Computed values

Within r2SCAN on HSE06 geometries, As_{Al} in α-Al₂O₃ (R3̄c, rhombohedral) (spin-1/2 center with charge -1 and roughly C3 symmetry) is found to have a total net spin on aluminum atoms of 0.02 electrons, a total net spin on arsenic atoms of 0.64 electrons and a total net spin on oxygen atoms of 0.34 electrons.